Calculated properties

CaCuSn (space group Pnma) by GGA-PBE -> crystallographic density Dx 5.47 g/cm3, E_hull (compound itself excluded from the hull) -24 meV/atom, cohesive energy 3.33 eV/atom, electronic density of states at the Fermi level N(EF) 0.47 per eV per atom
LiAl3P2S2 (space group Pmc2_1) by r²SCAN -> E_f -1.1 eV/atom
Ba2CaPoO6 (space group R-3) by r²SCANh -> atomic volume 16 Å³/atom
Mg4Rh7As6 (space group Im-3m) by GGA-PBE -> E_f -0.6 eV/atom
LuCuSe2 (space group P-42_1m) by r²SCAN -> net magnetic moment μ 0.0 μB per atom
TlCdI2Cl (space group Pmc2_1) by r²SCAN+rVV10 -> E_f -0.9 eV/atom
WO3 (tungstic oxide) (space group Ibam) by r²SCAN+rVV10 -> shear modulus 72 GPa, tensile modulus 173 GPa
linzhiite (iron disilicide) by r²SCAN (remark: the magnetic order is undecided) -> net magnetic moment μ 0.0 μB per atom
Ni2MnSi (space group I4/mmm) by r²SCAN -> E_f -0.4 eV/atom
Tl4TeO5 (space group P2_1) by r²SCAN+rVV10 -> atomic volume 19 Å³/atom
Lu5Ni2Bi (space group I4/mcm) by r²SCAN -> atomic volume 23 Å³/atom
CsVMoBr6 (space group P3m1) by r²SCAN+U -> computed bandgap 2.4 eV
ordered Sr0.5Ca0.5AuSi (space group P-3m1) by r²SCAN -> shear modulus 34 GPa, tensile modulus 88 GPa
Rb3La2Ta3O12 (space group R-3m) by r²SCAN -> net magnetic moment μ 0.0 μB per atom
Zr3RhO (space group Cmcm) by GGA-PBEsol -> atomic volume 16 Å³/atom
Cs2PdBi2 (space group Cmcm) by HSE -> E_f -0.5 eV/atom
Ba2LaBiO6 (space group C2/m) by r²SCANh -> atomic volume 17 Å³/atom
Li5AgO4 (space group I-4) by r²SCANh -> net magnetic moment μ 0.0 μB per atom
CaNi3P6 (space group Pmma) by r²SCAN -> E_f -0.5 eV/atom
TiBH (space group P6_3/mmc) by GGA-PBE -> atomic volume 8 Å³/atom
Ba2CaReO6 (space group Fm-3m) by r²SCAN -> crystallographic density Dx 6.75 g/cm3, E_hull (compound itself excluded from the hull) -67 meV/atom, cohesive energy 5.85 eV/atom, electronic density of states at the Fermi level N(EF) 0.35 per eV per atom
MnV2O5 (space group P-1) by r²SCAN+U -> maximum local magnetic moment 3.94 Bohr magnetons, magnetisation μ0M 0.97 T, energy of the lowest non-ferromagnetic order relative to the ferromagnetic state 20 meV per magnetic atom
Zr2Mo3Al (space group P6_3/mmc) by r²SCAN -> atomic volume 18 Å³/atom
Ag3RuO4 (space group P-1) by r²SCAN -> crystallographic density Dx 7.49 g/cm3, E_hull (compound itself excluded from the hull) 1 meV/atom, cohesive energy 3.84 eV/atom